Simulation summary

1. Sr2TeSeS2 (No. 6): optB88-vdW density of states within about 0.2 eV of the Fermi level 0.188 states/eV per atom